Computed values

rutile germania [P4_2/mnm, no. 136], tungsten replacing germanium (WGe), charge +1, 1 unpaired electron / hybrid DFT (HSE06) / nearest-neighbor W–O distance (2 O atoms): 1.93 Å / W–O bond-stretching stiffness for each of the 2 O atoms closest to W: 9.6 eV/Å² / interatomic distance r(W–O) to the 3rd through 6th closest O atoms: 1.94 Å / W–O stretching force constant for the 3rd to 6th nearest O atoms: 13.0 eV/Å²